compound, space group, method, ΔHf [eV/atom]
TeSbBr, "P3m1, trigonal", r²SCAN+D4, -0.5
C3Si7, "Imm2, orthorhombic", PET-MAD-S 1.6 (machine-learned potential), 0.4